DFT results

AgZn2InS4 (I-42m), (110) surface, ending in AgInS2 over Zn2S2, from the bulk band edges by DFT-r2SCAN → E_vac − E_CBM 4.40 eV
(001)-oriented Ca4Nb2O9 surface (No. 14), outermost layer half a layer of Ca, subsurface O, from the bulk band edges by DFT-HSE06 → E_vac − E_CBM 0.08 eV
(11-1)-oriented YOF surface (No. 14), outermost layer F, subsurface O, from the bulk band edges by DFT-HSE06 → E_vac − E_CBM 0.64 eV
CuMoO4-III (P-1), (111) surface, ending in 2 O over O, from the bulk band edges by DFT-HSE06 → E_vac − E_CBM 4.64 eV